Simulation summary

tetragonal Cu₂AgPd₃ [P4/mmm], point defect Ag_Cu×, 24-atom simulation cell by HISS → density of states within about 0.4 eV of the Fermi level 0.228 states/eV per atom
GaPd₂Y, (100) thin film, thickness ~7 Å, Si replacing the outermost Ga atoms by PBEsol → mean distance to the nearest neighbour 2.579 Å, height between the outermost atoms 5.985 Å, distance from a replaced site to the nearest atom of the rest of the film 2.438 Å
Bi2SbAu3F18 [Immm] by PBEsol (remark: doubtful: the cell and its end members may not have kept one structure) → energy of mixing from SbAuF6 and BiAuF6 in the Fm-3m structure -36.85 meV/atom
monoclinic RuPS (100) [P2₁/c], t_film = 16.0 Å by HSE06 → calculated smallest direct gap 1.147 eV
triclinic Be₂H₃BO₅ [P1], point defect V_H× (site 1 of 3), pure-element reservoirs, 33-atom supercell by HSE06+D3(BJ) (remark: doubtful: it includes the strain energy of another functional's geometry) → defect formation energy 3.64 eV
tetragonal Cu₂Co₃RuTi₆ [P4mm] by vdW-DF2 → density of states within about 0.4 eV of the Fermi level 1.180 states/eV per atom, spin polarisation near the Fermi level 0.94 %, largest spin moment on one atom 0.286 μB
orthorhombic MoW₆ (001) [Fmmm], t_film = 15.6 Å by EAM (force field) → surface energy 2.57 J/m2
monoclinic Sn₃S₄Se₂ [C2/m], two-dimensional (2D) nanosheet, 1 monolayer by rev-vdW-DF2 → hole mass (harmonic mean over directions) 0.419 m_e
PbSnO3 [C2/m], (100) surface, 12.5 Å film by MVS → electron affinity 4.41 eV
monoclinic Ni₂Hf₃Si₄ [C2/m] by HISS+SOC → calculated band gap 0.00 eV
rhombohedral Al₂HfSc₄ [R3̄m] by PBEsol → density of states within about 0.2 eV of the Fermi level 1.128 states/eV per atom, shear modulus (Hill average) 36.93 GPa, Young's modulus (Hill average) 94.61 GPa, elastic constant C11 134.9 GPa, elastic constant C12 68.47 GPa, elastic constant C13 30.14 GPa
monoclinic GaIn₆As₃Sb₄ [Cm] by BEEF-vdW (remark: doubtful: it includes the strain energy of another functional's geometry) → energy of formation -0.13 eV/atom